First-principles data

Sr4MgNb3O12 [Im-3m] by r²SCAN → electrons per atom (filled shells, Nb 4d) 2.7, band centre from the Fermi level (filled shells, Nb 4d) -6.75 eV, electrons per atom (filled shells, O 2p) 5.1, band centre from the Fermi level (filled shells, O 2p) -5.47 eV
C6H13Cl2NO5 [P2_1, monoclinic] by r2SCAN+rVV10 → electrons per atom (filled shells, N 2p) 4.0, band centre from the valence band top (filled shells, N 2p) -6.58 eV, electrons per atom (filled shells, Cl 3p) 5.1, band centre from the valence band top (filled shells, Cl 3p) -2.24 eV
HfZr2Ni4Bi2Sb2 [I-42m, tetragonal] by r²SCAN → electrons per atom (filled shells, Sb 5p) 3.7, band centre from the valence band top (filled shells, Sb 5p) -3.42 eV
Ca2Ru2BP2 [C2/m, monoclinic] by r²SCAN → electrons per atom (filled shells, Ru 4d) 7.5, band centre from the Fermi level (filled shells, Ru 4d) -3.31 eV, electrons per atom (filled shells, B 2p) 2.5, band centre from the Fermi level (filled shells, B 2p) -3.06 eV, electrons per atom (filled shells, P 3p) 3.9, band centre from the Fermi level (filled shells, P 3p) -4.04 eV
CsYGeCl6 [P312, trigonal] by r2SCAN+rVV10 → electrons per atom (filled shells, Cl 3p) 5.5, band centre from the valence band top (filled shells, Cl 3p) -2.23 eV
Ca(ClO4)2·4H2O [P-1, triclinic] by r2SCAN+rVV10 → electrons per atom (filled shells, H 1s) 0.3, band centre from the valence band top (filled shells, H 1s) -6.29 eV, electrons per atom (filled shells, Cl 3p) 1.4, band centre from the valence band top (filled shells, Cl 3p) -7.27 eV, electrons per atom (filled shells, O 2p) 4.8, band centre from the valence band top (filled shells, O 2p) -2.86 eV
Y5RhIn4 [P4/mmm, tetragonal] by r²SCAN → electrons per atom (filled shells, In 5p) 2.2, band centre from the Fermi level (filled shells, In 5p) -2.19 eV
CaHF [F-43m] by r²SCAN → electrons per atom (filled shells, H 1s) 1.7, band centre from the valence band top (filled shells, H 1s) -0.37 eV, electrons per atom (filled shells, F 2p) 5.8, band centre from the valence band top (filled shells, F 2p) -4.03 eV
Gd3ReO8 [P21/c] by r²SCAN → electrons per atom (filled shells, Gd 5d) 1.1, band centre from the valence band top (filled shells, Gd 5d) -2.46 eV, electrons per atom (filled shells, Gd 4f) 7.1, band centre from the valence band top (filled shells, Gd 4f) -2.27 eV, electrons per atom (filled shells, Re 5d) 3.8, band centre from the valence band top (filled shells, Re 5d) -5.36 eV
ScZn2Al [Amm2, orthorhombic] by r²SCAN → electrons per atom (filled shells, Sc 3d) 2.3, band centre from the Fermi level (filled shells, Sc 3d) -1.75 eV, electrons per atom (filled shells, Zn 3d) 9.9, band centre from the Fermi level (filled shells, Zn 3d) -7.54 eV, electrons per atom (filled shells, Al 3p) 2.9, band centre from the Fermi level (filled shells, Al 3p) -3.31 eV
Hf3Si2 [P4/mbm, tetragonal] by r²SCAN → electrons per atom (filled shells, Hf 5d) 3.2, band centre from the Fermi level (filled shells, Hf 5d) -2.02 eV, electrons per atom (filled shells, Si 3p) 3.0, band centre from the Fermi level (filled shells, Si 3p) -3.30 eV
CsPr(SO4)2 [Pnna, orthorhombic] by r²SCAN → electrons per atom (filled shells, O 2p) 4.9, band centre from the valence band top (filled shells, O 2p) -2.55 eV